First-principles data

Calculations on an ordered monolayer of the phosphonic acid C12H27O3P (R-PO(OH)2 → RPO3H* + ½ H2, R = dodecyl) on bare Pt(111) (5 molecules per nm², 1 per cell) with optB88-vdW on rev-vdW-DF2 geometries (remark: not checked against measurements; includes a rearrangement of the surface) yield a ΔE_rxn per molecule (vs uncoated surface + gas, negative if favourable) of -2.27 eV.
With PBEsol at r2SCAN's lattice, we obtain for Liᵢ-Be_{Ga} in zinc-blende gallium(III) arsenide (F-43m, no. 216) (charge 0, C3v symmetry, local vibrational mode: the highest of 4) (remark: may depend on the cell's size and k-points) an ω_harm of 566 cm-1.
With r2SCAN+rVV10, we obtain for a shorted capacitor of polar (Pca21) Hf0.5Zr0.5O2 (111) between Ru(0001) electrodes (6 cation planes thick, ordered alloy, hcp Ru strained to fit the film, abrupt single-domain model, polarization counted from cubic fluorite, with Sn in place of all the outermost cations at its top interface, polarized toward the top interface) (remark: not checked against measurements) a fraction of the bulk out-of-plane polarization retained at the center of the film of 113 %.
Calculations on the etch step (*Ge)3GeH + Cl2(g) → (*Ge)2GeHCl + *GeCl (Cl2 breaking the Ge-Ge back bond) on H/Ge(111) at a coverage of one H on every top-layer Ge atom (in-plane cell area of 1.25 nm²) with r2SCAN+rVV10 (remark: its k-points omit Γ, so the gap may be too wide) yield a calculated HOMO–LUMO gap of the thin slab before the step, including surface states of 1.49 eV.
With PBEsol, we obtain for rutile TiO2 with 1 Zn for Ti and 2 Sb for Ti in 16 formula units (lowest arrangement found, stress-free, space group P1) (remark: not checked against measurements; the rutile cell can't hold a distortion that may lower it) a softest optical mode frequency at Γ (48 atoms per cell, LO-TO splitting not included) of 50 cm-1 and a frequency of the highest zone-center optical mode (48 atoms per cell, no LO/TO splitting) of 809 cm-1.
Calculations on Sn_Ta at the 71° mixed 1/2⟨111⟩ dislocation in tantalum metal (Im-3m, no. 229) (1/2⟨111⟩(110) slip system, dislocation line along ⟨111⟩, one defect every 8.5 Å along the dislocation) with RPBE on PBEsol geometries (remark: the same calculation in r2SCAN missed its lab check) yield an E_b to the dislocation, positive if attractive of 0.15 eV.
Calculations on the reaction H2S → SH* + H* (dissociative adsorption) on clean (-111) face of m-HfO₂ (simulation cell of area 1.31 nm²) with rev-vdW-DF2//r2SCAN+rVV10 (remark: r2SCAN+rVV10 missed its lab check on barriers) yield an activation energy from the adsorbed state of 0.01 eV, an energy of the transition state with respect to the infinitely separated reactants of -0.82 eV and an energy barrier in the reverse direction of 0.34 eV.
Calculations on the reaction cyclo[CCH(O)CH2CH2CHCHCH2CH2]* + O* → cyclo[CCH(O)CH2CH2CCHCH2CH2]* + OH* on Rh(100) with rev-vdW-DF2 (remark: not checked against measurements) yield an energy change of the surface reaction, each species adsorbed on its own of -0.34 eV.
Calculations on silicon diffusing by the vacancy mechanism in Ru₂Al₃ (I4/mmm, no. 139) (Si on an Ru site next to an Ru vacancy, the lowest-energy complex having Si shifted to Al's site, μ limits set by elemental references or spontaneous vacancies, other phases excluded) with PBEsol on r2SCAN geometries (remark: the same calculation in r2SCAN missed its lab check; may not be converged with the cell's size; an upper bound; diffusion in real samples may be far faster) yield a Ru-rich activation energy for diffusion via equilibrium vacancies of 4.46 eV and an Al-rich activation energy for diffusion via equilibrium vacancies of 2.78 eV.
With r2SCAN ΔSCF, we obtain for an O atom (bonded to 1 W at 2.00 Å and 2 Zr at 2.09 to 2.12 Å; 3.4 Å from the defect's centre; 2.1 Å into the orthorhombic Hf0.5Zr0.5O2 from the electrode's outer plane that the polarization points towards) at C on O's site (in the electrode's outer plane that the polarization points towards) in a stack of orthorhombic Hf0.5Zr0.5O2 between W(001) electrodes with 6.0 more O per nm² (remark: atoms' shifts narrowly missed their lab check; one small model of the interface; the stack has a lower, rebuilt form; atoms move off their sites) an O 1s core-level shift (CLS) referenced to the same atom in the defect-free cell of 0.77 eV.
With HSE06 (partly with r2SCAN force constants) + T-matrix, we obtain for P on B's site in BN (F-43m) (neutral) (remark: not checked against measurements; from a small supercell, whose images affect the defect strongly) a lowest-lying phonon scattering resonance frequency, phase-shift derived, sharp or broad of 9.9 THz.
With r2SCAN, we obtain for an O atom (bonded to 2 In and 2 Zn; 3.02 Å from the defect) at an O vacancy holding one H (charge +1; as H on metal; the missing O was bonded to 4 Zn; nearest metals Zn at 1.9 Å, Zn at 2.0 Å, Zn at 2.1 Å, Zn at 2.1 Å and Zn at 3.5 Å) in amorphous In-Zn mixed oxide with a molar In-to-Zn ratio of 1:5 (remark: such values missed their lab check; a learned potential made the glass) a C_Q (e²qQ/h) of ¹⁷O of 2.54 MHz and an electric field gradient asymmetry parameter of 0.65.
Calculations on the aqueous reaction H2O2 + H6O5Si3 (SMILES O[Si]1(O)O[SiH2]O[SiH2]O1) → Si(OH)2(OOH)(OSiH2OSiH2OH) (non-ionized species at 1 mol·L⁻¹ in pure water, solvent not modeled explicitly) with PBE0-D3(BJ)/SMD//B3LYP-D4 (remark: checked against only a few measurements) yield a G(products) − G(reactants) at 25 °C of 36.0 kJ mol⁻¹.
With transition-state theory on r2SCAN+rVV10, we obtain for the etch step (*Ge)(*Si)(*SiF)GeF + HF(g) → (*Ge)(*Si)GeF2 + *SiHF (HF breaking the Ge-Si dimer bond) on Si₀.₅Ge₀.₅(100)(2×1) with two F per dimer (one on each atom) (Ge site, starting neighbours F 1.75 Å, Si 2.40 Å, Si 2.47 Å, Ge 2.44 Å, the 2.47 Å bond breaks, 1.22 nm² surface cell) (remark: this method missed its lab check on barriers; one random arrangement of the alloy) a log10(r/s⁻¹) for barrier crossing per vacant site from the gas at 1 Torr and 25 °C of -15.1, a log10(r/s⁻¹) for barrier crossing per vacant site from the gas at 1 Torr and 250 °C of -7.3, a log10(r/s⁻¹) for barrier crossing per vacant site from the gas at 1 Torr and 600 °C of -3.0, a log10 of the rate constant in s⁻¹ for reaction from the adsorbed state at 25 °C of -14.6, a log10 of the rate constant in s⁻¹ for reaction from the adsorbed state at 250 °C of -2.8 and a log10 of the rate constant in s⁻¹ for reaction from the adsorbed state at 600 °C of 3.5.
With PBEsol + harmonic transition-state theory on rescaled r2SCAN geometries and vibrations, we obtain for migration of the fluorine interstitial in zirconium diboride (P6/mmm, no. 191) (direction of maximum diffusivity, lying in (001), in 1 bar HF + 1 bar H₂, extrapolated from the dilute limit ignoring compound formation) (remark: not checked against measurements) a log₁₀[Φ/(atoms m⁻¹ s⁻¹)] at 100 °C of -75.9, a log₁₀[Φ/(atoms m⁻¹ s⁻¹)] at 400 °C of -34.4 and a log₁₀[Φ/(atoms m⁻¹ s⁻¹)] at 800 °C of -15.0.
Calculations on the Bᵢ defect in zinc-blende cadmium telluride with HSE06 (remark: a lower state may be missing; spin-orbit coupling matters here, and is left out; this method missed its lab check) yield a trap level E_t − E_v (+/3+) of 0.43 eV and a trap depth E_c − E_t (+/3+) of 1.15 eV.